vdW-DF-cx run on TaMoAs2I2 (Cm), +2% uniaxial strain along [010] (remark: doubtful) finished: density of states within about 0.2 eV of the Fermi energy = 0.375 states/eV per atom
GFN1-xTB (tight binding) run on β-Si3N4 (P63/m), uniaxial [1-100] strain of +2% finished: energy difference ΔE with respect to the unstrained lattice = 3.292 meV per atom, uniaxial normal stress (compression negative) = 4.719 GPa
DFT (PBE) run on orthorhombic MnFe2Co2 (Fmmm) finished: density of states within about 0.2 eV of the Fermi energy = 1.199 states/eV per atom, spin polarization near the Fermi level = 8.41 %, maximum spin magnetic moment on a single atom = 2.412 μB
DFT (PBEsol) run on trigonal InGaAlP3 (P3m1) (remark: without LO-TO splitting) finished: highest-frequency Γ mode without LO–TO splitting = 435 cm-1
DFT (PBEsol) run on monoclinic PbMg3Se2Te2 (Cm), fixed PbCd3Se2Te2 cell finished: mean distance to the closest neighbouring atom = 2.694 Å, average Mg-site bond length (4 nearest neighbors) = 2.731 Å
DFT (PBEsol) run on Zr3TiO8 (Pm-3m) finished: formation energy = -3.30 eV/atom
DFT (PBE) run on MgZn4O5 (Cm), -3.6% biaxial strain in the (100) plane (remark: doubtful: the differences between the cells may be largely numerical noise or rounding) finished: electron effective mass = 0.19 mₑ
DFT (PBEsol) run on trigonal Re4SeTe7 (P3m1), fixed W4SeTe7 cell finished: total magnetic moment per atom = 0.02 μB/atom